DFT results

In4 S8 Sn1 (R3m, rhombohedral), (11-23) facet | r²SCAN+rVV10 | surface energy: 0.4 J/m²
Cd2 Ga1 Ge2 In1 N6 (P2_1, monoclinic) | r2SCAN | energy of formation: -0.2 eV per atom